Computed values

optB86b-vdW gives monoclinic AuInAs$_{2}$ in C2/m, no. 12 (remark: doubtful: it includes the strain energy of another functional's geometry) a formation energy of -0.11 eV per atom.
MS-PBEl predicts that orthorhombic AlFe$_{6}$Si$_{5}$ in Immm, no. 71 (remark: doubtful: it includes the strain energy of another functional's geometry) has a formation energy of -0.49 eV per atom.
r²SCAN gives LaRhPdP2 in P4/nmm a formation energy of -1.21 eV per atom.
LDA predicts that W4Se5Te3 in Cm (remark: doubtful: it includes the strain energy of another functional's geometry) has a formation energy of -0.40 eV per atom.
PBEsol gives rhombohedral Ni$_{4}$RuSi$_{10}$ in R$\bar{3}$m, no. 166 a formation energy of -0.44 eV per atom.
TM predicts that rhombohedral Zn$_{4}$CdSe$_{2}$Te$_{3}$ in R3m, no. 160 (remark: doubtful: it includes the strain energy of another functional's geometry) has a formation energy of -0.40 eV per atom.
HSE06 gives orthorhombic Cs$_{2}$GeF$_{2}$Br$_{2}$Cl$_{2}$ in Fmmm, no. 69 a formation energy of -1.86 eV per atom.
MS-B86bl predicts that Ti2SnS2SeTe3 in P1 (remark: doubtful: it includes the strain energy of another functional's geometry) has a formation energy of -0.67 eV per atom.
PBEsol gives Al12Si in Im-3 a formation energy of 0.09 eV per atom.
OFR2 predicts that monoclinic KCs$_{2}$HSe$_{2}$O$_{8}$ in C2/m, no. 12 has a formation energy of -1.28 eV per atom.
PET-OMAD-S (machine-learned potential) predicts that monoclinic PbIr$_{4}$Ge$_{3}$ in Pm, no. 6 has a formation energy of -0.12 eV per atom.
r²SCAN predicts that hexagonal WHfN$_{2}$ in P$\bar{6}$, no. 174 has a formation energy of -1.20 eV per atom.
rev-vdW-DF2 predicts that monoclinic AgBa$_{4}$Ge in C2/c, no. 15 (remark: doubtful: it includes the strain energy of another functional's geometry) has a formation energy of -0.30 eV per atom.
PET-MAD-S 1.6 (machine-learned potential) predicts that rhombohedral W$_{4}$Nb$_{3}$ in R$\bar{3}$m, no. 166 has a formation energy of -0.05 eV per atom.
PBEsol predicts that TaMo2C2 in P4/mbm has a formation energy of 0.12 eV per atom.
HSE06 gives triclinic SnFrTe$_{3}$ in P$\bar{1}$, no. 2 a formation energy of -0.55 eV per atom.